DFT results

- As2O3 (space group P21): r2SCAN+rVV10 shifted to the HSE06 gap n<sub>∞</sub> 1.93, optical dielectric constant 3.72, n at 589 nm 1.98, birefringence Δn at long wavelengths 0.121, optical anisotropy Δn (589 nm) 0.138, ν<sub>d</sub> 27 [measured: As2O3 (claudetite): refractive index = 1.92 (biaxial crystal); As2O3 (claudetite, P21/c): size of the birefringence = 0.14 (greatest minus least index)]